Simulation summary

1. In-doped 4H-SiC (P6₃mc, 1.56% of Si sites substituted, 7.6×10²⁰ cm⁻³), ordered array of neutral impurities on hexagonal (h) sites, 4 nearest-neighbor C, pure host's r2SCAN lattice, local symmetry 3m, spin-orbit coupling neglected: HSE06 on r2SCAN geometries (remark: not checked against measurements; another form is close in energy, and other methods may prefer it; its carriers are neither clearly free nor bound; the valence band edge is ill-defined) ΔE_VBM (doped − undoped, lowest sublevel, minority spin) -0.157 eV, minority-spin spectral weight carried by the lowest level arising from the splitting of the valence band maximum (VBM) 56 %, doping-induced shift of the second-lowest level of the split valence band edge (minority spin) 0.385 eV, minority-spin spectral weight of the second-lowest level of the split valence band edge 41 %
2. MgZnO2 (Pmc21) with Nb on 3.12% of the Mg sites (6.6×10²⁰ cm⁻³), ordered alloy, periodic array of neutral dopants, at the undoped r2SCAN lattice, no spin-orbit coupling: TASK on r2SCAN geometries (remark: not checked against measurements) doping-induced valence-band-edge shift ΔE_v for the lowest split component (majority spin) -0.044 eV, spectral wt. (lowest VB-edge sublevel, maj. spin) 28 %, ΔE on doping, 2nd-lowest split VBM level (majority spin) 0.012 eV, VBM spectral weight in the second lowest of its split levels (majority spin) 61 %
3. β-Ga2O3 (C2/m) with Mn on 4.17% of the Ga sites (1.6×10²¹ cm⁻³), periodic array of neutral dopants, site beside 6 O, at the undoped r2SCAN lattice, site symmetry m, no spin-orbit coupling: r²SCAN (remark: not checked against measurements; another form is close in energy, and other methods may prefer it) doping-induced valence-band-edge shift ΔE_v for the lowest split component (majority spin) -0.029 eV, spectral wt. (lowest VB-edge sublevel, maj. spin) 77 %, ΔE on doping, 2nd-lowest split VBM level (majority spin) 0.082 eV, VBM spectral weight in the second lowest of its split levels (majority spin) 19 %
4. hexagonal 2H-MoSe₂ (P63/mmc) with Se sites 1% occupied by N (3.2×10²⁰ dopants/cm³), layered bulk crystal, periodic neutral dopants, pristine r2SCAN+rVV10 cell, no SOC: TASK on r2SCAN+rVV10 geometries (remark: not checked against measurements; its carriers are neither clearly free nor bound; the valence band edge is ill-defined) ΔE_VBM (doped − undoped, lowest sublevel, minority spin) -0.238 eV, minority-spin spectral weight carried by the lowest level arising from the splitting of the valence band maximum (VBM) 39 %, doping-induced shift of the second-lowest level of the split valence band edge (minority spin) 0.214 eV, minority-spin spectral weight of the second-lowest level of the split valence band edge 59 %